Simulation summary

crystal  system  method  remark  intensity-weighted average harmonic wavenumber [1/cm]  harmonic frequency with H replaced by D [1/cm]
SiO₂ (amorphous, surface OH: 4.1 nm⁻²)  band of the Si-O stretch of O bonded to Hf and Si (mixed with the bend of OH bonded to Si; 2 modes per cell) at the reacting site before the step O-H* + O-Hf(NEtMe)3* → (O)2Hf(NEtMe)2* + HNEtMe (earlier: Hf(NEtMe)4 binds at O-H and loses NEtMe as HNEtMe), 1.5 nm² cell  r2SCAN+rVV10  such values missed their lab check in r2SCAN+rVV10; one small patch, and a learned potential made the glass  984  895